DFT results

crystal, space group, system, method, remark, result
baddeleyite (zirconium(IV) oxide), -, "tellurium replacing oxygen (TeO), O site type: 4 × Zr at mean 2.21 Å, spin polarization 0 μB at q = +6 and 1 μB at q = +5", HISS, "it has rearranged away from the named sites; one charge is never the lowest (negative U); an unsure charge correction; one vibration describes it poorly; such barriers missed their lab check, and real ones can be far lower", classical capture barrier from the configuration-coordinate curves (electron capture at charge +6) 1.59 eV; Marcus capture barrier (electron capture at charge +6) 0.34 eV
β-Ga2O3, C2/m, "As on O's site, on the O site with 4 Ga neighbours at a mean 2.01 Å, net spin 0 μB at charge +3 and 1 μB at charge +2, in a metastable form at charge +2", HISS, "it has rearranged away from the named sites; one charge is never the lowest (negative U); the carrier changes its orbital on the way; from an extrapolated curve; such barriers missed their lab check, and real ones can be far lower", classical capture barrier from the configuration-coordinate curves (electron capture at charge +3) 0.10 eV; Marcus capture barrier (electron capture at charge +3) 0.10 eV